DFT results

According to DFT (PBEsol), rock-salt HoAs (-1.5% isotropic strain within the (110) plane) (remark: not the ground state) has a density of 8.661 g/cm³, a mean distance to the nearest neighbour of 2.820 Å, a shortest distance from Ho to its first shell of neighbours of 2.820 Å, a longest distance from Ho to its first shell of neighbours of 2.856 Å and a strain normal to the (110) plane of 1.014 %.
According to DFT (PBEsol), TiMoSi (P3m1) has a density of 6.123 g/cm³, a mean distance to the nearest neighbour of 2.533 Å, a lattice constant a of 3.095 Å, a lattice constant c of 5.618 Å and a mean distance from the Si site to its 6 nearest neighbours of 2.555 Å.
According to DFT (r2SCAN), Ga₂GeSiO₇ (Cm) has a density of 4.830 g/cm³, a mean distance to the nearest neighbour of 1.710 Å, a lattice constant a of 6.460 Å, a lattice constant b of 8.027 Å, a lattice constant c of 4.930 Å and a β of the conventional cell of 108.7 °.
At the DFT (PBEsol) level, Pb₂SnTiO₆ (Amm2) shows a density of 8.577 g/cm³, a mean distance to the nearest neighbour of 2.044 Å, a lattice constant a of 3.993 Å, a lattice constant b of 7.963 Å, a lattice constant c of 8.245 Å and a mean distance from the Sn site to its 6 nearest neighbours of 2.058 Å.
Experimentally, CdTe (F-43m) has a density of 5.85 g/cm³ (300 K). According to DFT (PBE), rock-salt CdTe has a density of 6.996 g/cm³, a mean distance to the nearest neighbour of 3.054 Å, a lattice constant a of 6.108 Å and a mean distance from the Cd site to its 6 nearest neighbours of 3.054 Å.
At the DFT-LDA level, Ta₃MnS₆ (P6₃/mcm) shows a density of 8.433 g/cm³, a mean distance to the nearest neighbour of 2.315 Å, a lattice constant a of 5.611 Å, a lattice constant c of 11.41 Å and a mean distance from the Mn site to its 6 nearest neighbours of 2.260 Å.
At the DFT (PBEsol) level, Ti4FeIr2Cu (R-3m) shows a density of 10.33 g/cm³, a mean distance to the nearest neighbour of 2.596 Å, a lattice constant a of 4.291 Å, a lattice constant c of 21.03 Å and a mean distance from the Cu site to its 8 nearest neighbours of 2.649 Å.
At the DFT (PBEsol) level, Ti2CrAg2 (I4/mmm) (at 7.5 GPa) shows a density of 7.801 g/cm³, a mean distance to the nearest neighbour of 2.737 Å and a mean distance from the Ti site to its 12 nearest neighbours of 2.803 Å.
According to rev-vdW-DF2, Zr4SSeTe6 (P3m1) has a density of 6.011 g/cm³, a mean distance to the nearest neighbour of 2.827 Å, a lattice constant a of 3.837 Å, a lattice constant c of 26.90 Å and a mean distance from the Zr site to its 6 nearest neighbours of 2.854 Å.
According to DFT (PBEsol), KZnLuH₆ (P3m1) has a density of 5.326 g/cm³, a mean distance to the nearest neighbour of 1.896 Å, a lattice constant a of 4.989 Å and a mean distance from the Zn site to its 6 nearest neighbours of 1.797 Å.
When LiAsO3 (C2/c) is measured, the density is 3.66 g/cm³ (single crystal, pycnometry). At the PBE+D3(BJ) level, LiAsO₃ (R3m) shows a density of 2.850 g/cm³, a mean distance to the nearest neighbour of 1.717 Å, a lattice constant a of 5.711 Å and a mean distance from the As site to its 3 nearest neighbours of 1.670 Å.
At the DFT (PBEsol) level, Pt3IrAl4 (R3) shows a density of 12.84 g/cm³, a mean distance to the nearest neighbour of 2.565 Å, a lattice constant a of 6.883 Å, a lattice constant c of 8.376 Å and a mean distance from the Ir site to its 7 nearest neighbours of 2.587 Å.
At the DFT-LDA level, Sn₂Ge₂SeS (P4mm) shows a density of 6.404 g/cm³, a mean distance to the nearest neighbour of 2.714 Å, a lattice constant a of 3.658 Å, a lattice constant c of 9.569 Å and a mean distance from the Sn site to its 9 nearest neighbours of 3.023 Å.
At the DFT (PBE) level, NbZn₂ (Fd-3m) shows a density of 8.211 g/cm³, a mean distance to the nearest neighbour of 2.664 Å, a lattice constant a of 7.126 Å and a mean distance from the Nb site to its 16 nearest neighbours of 2.987 Å.
According to DFT (PBEsol), Sc₂GaN₃ (P4/mmm) has a density of 5.231 g/cm³, a mean distance to the nearest neighbour of 2.169 Å, a lattice constant a of 3.116 Å, a lattice constant c of 13.19 Å and a mean distance from the Ga site to its 6 nearest neighbours of 2.193 Å.
At the DFT (PBE) level, BiGaAl₂Sb₄ (P-4m2) shows a density of 5.093 g/cm³, a mean distance to the nearest neighbour of 2.749 Å, a lattice constant a of 4.483 Å, a lattice constant c of 13.29 Å and a mean distance from the Bi site to its 4 nearest neighbours of 3.068 Å.
When HfO2 (phase not stated) is measured, the density is 10.1 g/cm³. At the DFT (PBE) level, HfO2 (P42/nmc) shows a density of 10.29 g/cm³, a mean distance to the nearest neighbour of 2.081 Å, a lattice constant a of 3.605 Å, a lattice constant c of 5.229 Å and a shortest distance from Hf to another atom of 2.081 Å.
At the DFT (PBE) level, Na3CuI4 (P-43m) shows a density of 3.275 g/cm³, a mean distance to the nearest neighbour of 2.826 Å, a lattice constant a of 6.872 Å and a mean distance from the I site to its first shell of neighbours of 2.666 Å.
According to DFT (PBE), Fe₂PAs (P-6m2) has a density of 7.019 g/cm³, a mean distance to the nearest neighbour of 2.330 Å, a lattice constant a of 3.405 Å, a lattice constant c of 5.126 Å and a mean distance from the Fe site to its 8 nearest neighbours of 2.401 Å.
At the DFT (PBE) level, CuPt-ordered InGaAs₂ shows a density of 5.208 g/cm³, a mean distance to the nearest neighbour of 2.537 Å, a lattice constant a of 4.220 Å, a lattice constant c of 20.74 Å and a shortest distance from Ga to another atom of 2.483 Å.
According to DFT (PBEsol), LiPt3 (Pm-3m) has a density of 17.56 g/cm³, a mean distance to the nearest neighbour of 2.705 Å, a lattice constant a of 3.826 Å and a mean distance from the Li site to its 12 nearest neighbours of 2.705 Å.
At the PBE+D3(BJ) level, ZnSnO2 (P4mm) shows a density of 5.375 g/cm³, a mean distance to the nearest neighbour of 2.069 Å, a lattice constant a of 3.872 Å, a lattice constant c of 4.452 Å and a mean distance from the Zn site to its 4 nearest neighbours of 2.017 Å.
At the DFT (PBEsol) level, Sn₅Si₃ (P-43m) shows a density of 4.904 g/cm³, a mean distance to the nearest neighbour of 2.635 Å, a lattice constant a of 6.122 Å and a mean distance from the Sn site to its 4 nearest neighbours of 2.673 Å.
According to DFT (PBEsol), Ir2Ni2SiGe3 (Pm) has a density of 11.11 g/cm³, a mean distance to the nearest neighbour of 2.370 Å, a lattice constant a of 5.419 Å, a lattice constant b of 3.464 Å, a lattice constant c of 5.954 Å and a β of the conventional cell of 90.25 °.